Calculated properties

| crystal | symmetry | case | functional | result |
|---|---|---|---|---|
| Mg2GeO4 | P-3m1 | (20-21) surface | r2SCAN meta-GGA | surface energy σ 1.4 J m⁻² |
| 2H delafossite AgCoO$_2$ | - | - | BSE on r²SCAN | O K-edge linear dichroism 0.765 Mb; E$_{CBM}$ − E$_{peak}$ for the first O K-edge XANES peak (BSE) -0.1 eV |
| orthorhombic Hf$_3$Ni$_4$Si$_4$ | Immm | - | r2SCAN meta-GGA | mean atomic volume 14 Å3/atom |
| orthorhombic Cs$_2$Ag$_2$HfS$_4$ | C222 | - | PBEsol, with the gap widened to HSE06's | high-frequency dielectric constant with the band gap corrected to the HSE06 value 4.2; static dielectric constant with the band gap corrected to the HSE06 value 9.3 |